Compound; Symmetry; Method; Formation enthalpy [eV per atom]
Pb6SiO8; F-43m; MACE-MPA-0+D3(BJ) (machine-learned potential); -1.6